Calculated properties

Compound & System & Functional & Remark & Result \\
\hline
Si(111) capped by a monolayer of H, one on each topmost Si & etch step H2O2(g) → H2O (near the surface, with no covalent bond to it) + O (on its neighbour Si and the site's own Si), with the surface's Si-Si (the named bond) parted (the first reaction of H2O2 near the Si-Si back bond of (*Si)2Si(OH)2; once the site has reacted with 1 H2O), 1.15 nm² slab cell & transition-state theory on HSE06-D3(BJ)//r2SCAN+rVV10 & r2SCAN+rVV10 missed its lab check on barriers; another bond may react more easily & log10 of the rate of crossing the barrier in s⁻¹ (from the gas at 1 Torr, per free site, 25 °C) -7.5; log10 of the rate of crossing the barrier in s⁻¹ (from the gas at 1 Torr, per free site, 250 °C) -3.9; log10 of the rate of crossing the barrier in s⁻¹ (from the gas at 1 Torr, per free site, 600 °C) -1.7; log10 of the rate constant of crossing the barrier in s⁻¹ (from the adsorbed state, 25 °C) -4.2; log10 of the rate constant of crossing the barrier in s⁻¹ (from the adsorbed state, 250 °C) 2.6; log10 of the rate constant of crossing the barrier in s⁻¹ (from the adsorbed state, 600 °C) 6.2 \\
amorphous SiO$_2$ with 4.1×10¹⁴ F atoms/cm² & ligand transfer F* + Hacac → acac* + HF, which hands acac to a top Si atom (originally bonded to 3 O and 1 F), 1.45 nm² slab cell & transition-state theory on ωB97M-V//r2SCAN+rVV10 with a CCSD(T) cluster correction & r2SCAN+rVV10 missed its lab check on barriers; a higher saddle may lie on the way; one patch of a glass that a learned potential made & log10 of the rate of crossing the barrier in s⁻¹ (from the gas at 1 Torr, per free site, 150 °C) -7.0; log10 of the rate of crossing the barrier in s⁻¹ (from the gas at 1 Torr, per free site, 250 °C) -5.8; log10 of the rate of crossing the barrier in s⁻¹ (from the gas at 1 Torr, per free site, 350 °C) -4.9; log10 of the rate constant of crossing the barrier in s⁻¹ (from the adsorbed state, 150 °C) -2.4; log10 of the rate constant of crossing the barrier in s⁻¹ (from the adsorbed state, 250 °C) 0.3; log10 of the rate constant of crossing the barrier in s⁻¹ (from the adsorbed state, 350 °C) 2.1 \\
clean germanium (001) 2×1 surface under an equibiaxial in-plane strain of +1.5% & reaction GeH4(g) → GeH3* + H* (dissociative adsorption) at the two atoms of one dimer (bare Ge and bare Ge), in-plane supercell area 2.64 nm² & transition-state theory on r2SCAN+rVV10 & this method missed its lab check on barriers & log10 of the rate of crossing the barrier in s⁻¹ (from the gas at 1 Torr, per free site, 300 °C) 1.2; log10 of the rate of crossing the barrier in s⁻¹ (from the gas at 1 Torr, per free site, 400 °C) 1.4; log10 of the rate of crossing the barrier in s⁻¹ (from the gas at 1 Torr, per free site, 500 °C) 1.7; log10 of the rate constant of crossing the barrier in s⁻¹ (from the adsorbed state, 300 °C) 7.5; log10 of the rate constant of crossing the barrier in s⁻¹ (from the adsorbed state, 400 °C) 8.2; log10 of the rate constant of crossing the barrier in s⁻¹ (from the adsorbed state, 500 °C) 8.7 \\
six-coordinate site of α-AlF$_3$(01$\bar{1}$2) & ligand transfer F* + Al(CH3)3 → CH3* + AlF(CH3)2, which hands CH3 to a top Al atom (originally bonded to 6 F), 1.92 nm² slab cell & transition-state theory on ωB97M-V//r2SCAN+rVV10 & r2SCAN+rVV10 missed its lab check on barriers; a higher saddle may lie on the way; a lower path may exist; much of the barrier may be the way back from a partly reacted state; the products lie above the transition state; the saddle may be that of another motion & log10 of the rate of crossing the barrier in s⁻¹ (from the gas at 1 Torr, per free site, 350 °C) 0.6; log10 of the rate constant of crossing the barrier in s⁻¹ (from the adsorbed state, 150 °C) -5.1; log10 of the rate constant of crossing the barrier in s⁻¹ (from the adsorbed state, 250 °C) -1.5; log10 of the rate constant of crossing the barrier in s⁻¹ (from the adsorbed state, 350 °C) 1.0 \\
Si$_{0.5}$Ge$_{0.5}$(100)-(2×1), with one F on each dimer atom & etch step (*Ge)(*Si)SiF2 + HF(g) → (*Si)SiF3 + *GeH (HF breaking the Si-Ge back bond; once the site has reacted with 1 F2), initial bond lengths of one Si at the site: Si–F 1.59 and 1.59 Å, Si–Si 2.34 Å, Si–Ge 2.38 Å, 1.22 nm² surface cell & transition-state theory on ωB97M-V//r2SCAN+rVV10 with a CCSD(T) cluster correction & r2SCAN+rVV10 missed its lab check on barriers; one random arrangement of the alloy & log10 of the rate of crossing the barrier in s⁻¹ (from the gas at 1 Torr, per free site, 25 °C) -17.9; log10 of the rate of crossing the barrier in s⁻¹ (from the gas at 1 Torr, per free site, 250 °C) -9.3; log10 of the rate of crossing the barrier in s⁻¹ (from the gas at 1 Torr, per free site, 600 °C) -4.6; log10 of the rate constant of crossing the barrier in s⁻¹ (from the adsorbed state, 25 °C) -15.2; log10 of the rate constant of crossing the barrier in s⁻¹ (from the adsorbed state, 250 °C) -3.5; log10 of the rate constant of crossing the barrier in s⁻¹ (from the adsorbed state, 600 °C) 2.6 \\
β-Si3N4(0001) with 6.0 NH2 and 6.0 NH per nm² & reaction N-SiH2I* + NH3 → N-SiH2(NH2)* + HI (co-reactant's ligand exchange; following N-H* + SiH2I2 → N-SiH2I* + HI; the grafted Si is bonded to one NH of the surface), 1.50 nm² cell & transition-state theory on ωB97M-V//r2SCAN+rVV10 & r2SCAN+rVV10 missed its lab check on barriers; the products lie above the transition state & log10 of the rate of crossing the barrier in s⁻¹ (from the gas at 1 Torr, per free site, 100 °C) -0.5; log10 of the rate of crossing the barrier in s⁻¹ (from the gas at 1 Torr, per free site, 200 °C) 0.0; log10 of the rate of crossing the barrier in s⁻¹ (from the gas at 1 Torr, per free site, 300 °C) 0.4; log10 of the rate of crossing the barrier in s⁻¹ (from the gas at 1 Torr, per free site, 400 °C) 0.6; log10 of the rate constant of crossing the barrier in s⁻¹ (from the adsorbed state, 100 °C) 5.5; log10 of the rate constant of crossing the barrier in s⁻¹ (from the adsorbed state, 200 °C) 6.7 \\
otherwise H-terminated 4H-SiC(11$\bar{2}$0) & reaction H(g) + NH2* → NH* + H2(g) (abstraction by a radical) at a surface Si atom, H on an adjacent C, 1.07 nm² surface cell & transition-state theory on ωB97M-V//r2SCAN+rVV10 & r2SCAN+rVV10 missed its lab check on barriers & log10 of the rate of crossing the barrier in s⁻¹ (from the gas at 1 Torr, per free site, 1100 °C) 2.8; log10 of the rate of crossing the barrier in s⁻¹ (from the gas at 1 Torr, per free site, 1350 °C) 3.2; log10 of the rate of crossing the barrier in s⁻¹ (from the gas at 1 Torr, per free site, 1600 °C) 3.5 \\
CaF$_2$ (111) surface & ligand transfer F* + SiCl4 → Cl* + SiFCl3, which hands Cl to a top Ca atom (originally bonded to 7 F), 1.52 nm² slab cell & transition-state theory on HSE06-D3(BJ)//r2SCAN+rVV10 & r2SCAN+rVV10 missed its lab check on barriers & log10 of the rate of crossing the barrier in s⁻¹ (from the gas at 1 Torr, per free site, 150 °C) 3.5; log10 of the rate of crossing the barrier in s⁻¹ (from the gas at 1 Torr, per free site, 250 °C) 3.1; log10 of the rate of crossing the barrier in s⁻¹ (from the gas at 1 Torr, per free site, 350 °C) 2.8; log10 of the rate constant of crossing the barrier in s⁻¹ (from the adsorbed state, 150 °C) 8.0; log10 of the rate constant of crossing the barrier in s⁻¹ (from the adsorbed state, 250 °C) 8.9; log10 of the rate constant of crossing the barrier in s⁻¹ (from the adsorbed state, 350 °C) 9.5 \\